Simulation summary

When Cr18Si5O33(CH3)5(BO3) (R3) is calculated with r2SCAN+U+rVV10, the exfoliation energy is 6.2 meV/Å².

We ran r2SCAN+rVV10 on Bi3S4 (R-3m) and found that its exfoliation energy is 18.4 meV/Å² and its exfoliation energy without the dispersion term is 3.7 meV/Å².

When orthorhombic PdSe2 is calculated with r2SCAN+rVV10, the exfoliation energy is 26.6 meV/Å² and the exfoliation energy without the dispersion term is 9.4 meV/Å².

When Si3O5S (C2/m) is calculated with r2SCAN+rVV10, the exfoliation energy is 7.3 meV/Å².